Simulation summary

compound	symmetry	case	method	remark	result
CoFeSi4	R-3m, #166	(11-20)-oriented surface, 5.7 Å thick	r²SCAN	doubtful	N(E) within ~0.2 eV of EF 0.470 states/eV per atom
KInS2	R-3m	neutral O interstitial, 28-atom cell	HSE06@PBE	-	calculated largest energy gap near the Fermi level 2.735 eV; calculated E_gap (HOMO-LUMO) 2.735 eV
Ti3Co3GeSi2	P-6	-	PBE	-	volume per atom 13.2 A^3/atom
Sn4SSe7	Pm, #6	neutral point defect S_Se (site 2 of 7), 24-atom host supercell, chemical potentials taken from the elemental phases	r2SCAN+D3(BJ)	-	formation energy E_f -0.18 eV
Ga3P2As	P3m1, #156	(11-20)-oriented surface, 7.8 Å thick	PBEsol+D3	doubtful: it includes the strain energy of another functional's geometry	γ_surf 0.95 J/m^2
ZnCdMgO3	P3m1, #156	(11-20)-oriented surface, 7.7 Å thick	PBEsol	-	ionization energy 5.21 eV
BaSrH4	P4/mmm, #123	-	HSEsol	-	calculated bandgap 1.37 eV
Al4SbPAs2	Pm	neutral As-on-P antisite, 32-atom cell	r²SCAN	-	mean radial displacement of the defect's first coordination shell (positive outward) 0.063 Å; maximum host-atom displacement Δr_max 0.065 Å